Computed values

crystal; symmetry; functional; formation energy from the elements [eV per atom]
CsCoScCl6; #5; r2SCAN+U+rVV10; -2.0
Ti2Pd4Cu3; #12; r2SCAN; -0.4
MnFe2Ga3; Cmmm; r2SCAN; -0.2
Rb2NaAuF6; #87; r2SCAN; -2.3
Ca2MgCu6; P-3m1; r2SCAN; 0.0
MnGe2I6; #162; r2SCAN+U+rVV10; -0.5
UNiPN; #129; r2SCAN; -1.3
LaRuIrP2; #119; r2SCAN; -1.1
TiTaRhPt; #119; r2SCAN; -0.7
Ti3Se; #86; r2SCAN; -0.7
Sc8Ga2Bi; #12; r2SCAN; -0.4
C8H24La2O20P4; #2; r2SCAN+rVV10; -1.3
VPd3Au2; #12; r2SCAN; -0.2
Sc2TaMn5B2; P4/mbm; r2SCAN; -0.3
C16H20N2O8; #2; r2SCAN+rVV10; -0.4
Sc6Ge2SiTe3; #12; r2SCAN; -1.1
Ba2LaFe3O9; #164; r2SCAN+U; -2.4
C3H12B5NO10; #2; r2SCAN+rVV10; -1.4
Sc5SbTe4; I4/m; r2SCAN+rVV10; -1.3
Rb2NpW3O12; R-3m; r2SCAN; -2.5
La3PtTe2; #139; r2SCAN+rVV10; -1.6
Ca2Pd4SnSb3; #115; r2SCAN; -0.8
MgPd2Zn; #123; r2SCAN; -0.7
ScZrAu2; #6; r2SCAN; -0.7